First-principles data

Formula & Symmetry & System & Functional & Volume [Å^3/atom] \\
\hline
InAl$_{3}$P$_{3}$As & Pmm2 & at 1.5 GPa & r2SCAN & 21.9 \\